Simulation summary

[r²SCAN] cubic NiAl (Pm3̄m, #221), O at a vacancy of Ni near Ni on Al's site: displacement of the O atom from the nearest ideal Ni lattice site = 1.19 Å